First-principles data

At the rev-vdW-DF2 level, OSiO* on Si-terminated C54-TiSi₂(111) (remark: this method missed its lab check) shows a formation energy (against H2O(g), SiH4(g) and H2(g)) of -2.21 eV. According to rev-vdW-DF2, the reaction AlH3(N(CH3)3)* → AlH3* + N(CH3)3* on Al/Ni-terminated NiAl(110) precovered with 1.2 acac per nm² (1.64 nm² cell, acac: acetylacetonate) (remark: this method missed its lab check on clean surfaces' barriers; only an estimate, as no saddle converged; the clean surface's cell may differ in width; the clean surface's value is doubtful) has an energy of the transition state less that on the clean surface, both relative to the gas of -0.06 eV. At the DD-PBE0 on HSE06 geometries level, a F_O center in θ-Al₂O₃ (space group C2/m) (charge 0, spin 1/2, on the O site with 3 Al at a mean 1.79 Å, about Cs symmetry, nucleus: Al with 6 O at 1.87 to 2.00 Å, 3.35 Å from the atom with the most spin, mean of 2 alike) (remark: this charge is never the stable one; the isotropic part lacks core polarization) shows an isotropic ²⁷Al hyperfine coupling a of 16.4 MHz and an axial ²⁷Al hyperfine coupling b (A∥ = a + 2b) of 1.05 MHz. At the r2SCAN+rVV10 level, Mo substituting for Si at the coincidence interface of tetragonal MoSi2(110) with two sheets of graphene (substituting on the most compressed Si site, one antisite atom per 0.71 nm², matched at 4:13 surface cells, rotated by 13.9°, graphene strained by 2.1% and 1.8%) (remark: not checked against measurements; an idealized interface, with no sites tried inside the graphene) shows a segregation energy from a substitutional site in bulk MoSi2 (negative if bound) of -0.99 eV. At the r2SCAN meta-GGA level, the bound B–vacancy pair, with the vacancy on the C site, in TiC (space group Fm3̄m) (B at a site neighboring 6 Ti) (remark: not checked against measurements) shows a binding energy of interstitial B to the vacancy (positive if they attract, without zero-point energy) of 1.48 eV and a binding energy of interstitial B to the vacancy (positive if they attract, with zero-point energy) of 1.50 eV. According to r2SCAN on r2SCAN+rVV10 geometries, a surface Ga atom (bonded to 4 O, and to O of the adsorbate; 2.6 Å below the adsorbate-free surface's top heavy atom) beside intact adsorbed EtOH on amorphous InGaZnO4 with 6.9 OH per nm² (coverage 0.86 per nm²) (remark: one small patch, and a learned potential made the glass; the surface is metastable, as it has a lower form) has a Bader charge of Ga (ground state) of 1.95 e and a Bader charge of Ga (with the core hole, counting its charge) of 2.34 e. According to r2SCAN (VASP), Tl_C at the ISF on the (111) plane in C (space group Fd3̄m) (charge state -1) (remark: not checked against measurements) has a segregation energy (on the site nearest the fault plane, negative if bound) of -1.129 eV. According to r2SCAN meta-GGA, As on Si's site next to As on Si's site in diamond cubic Si (space group Fd-3m) (in its lowest form at each charge) (remark: the pair may not be bound) has a transition level above valence band (+2/+1) of 0.23 eV, a pressure coefficient of the transition level's height above the valence band (+2/+1) of 2 meV/GPa and a pressure coefficient of the transition level's depth below the conduction band (+2/+1) of -20 meV/GPa. According to scalar-relativistic MP2, an isolated pair of neutral Ne and Tl atoms (lowest electronic state found, relative to the separate atoms) (remark: not checked against measurements) has an interaction energy (0.6 Å apart) of 701.1 eV, an interaction energy (0.7 Å apart) of 413.9 eV and an interaction energy (0.8 Å apart) of 255.5 eV. According to B3LYP-D4/C-PCM, the first intermediate in the aqueous cleavage of the Si-Si bond of Si(OH)2-Si on an edge of a ten-atom cage cut from silicon and capped with H, as on a (100) face (a cluster model of silicon) by F⁻ (3 further explicit waters, etchant at 1 mol/L, associative path; at this point: adduct) has a Si-Si distance (bond to the leaving group) of 2.457 Å, a Si-F distance (new bond) of 1.803 Å and an angle between the new bond and the bond to the leaving group of 172 degrees. At the optB88-vdW//r2SCAN+rVV10 level, the reaction MoF6 → MoF5* + F* at a full inhibitor layer of butylphosphonic acid (bound by BuPO3H2 → PC4H10O3* + ½ H2; 5.6 per nm²) on clean (100)-oriented TiN surface (1.78 nm² surface unit cell) (remark: not checked against measurements; from a constrained structure, not a true saddle; its electronic state is in doubt; the adsorbed precursor is ionized, so this holds only at about one per cell) shows an activation barrier (from the adsorbed state) of 6.63 eV. According to rev-vdW-DF2 with HSE06 band edges, a Naᵢ center in Si₂ON₂ (space group Cmc2₁) (atoms exchanged with reservoirs of the pure elements) (remark: a lower state may be missing; not checked against measurements) has a formation energy with Fermi level in mid gap of -0.47 eV and a most stable charge with Fermi level in mid gap of 1 e.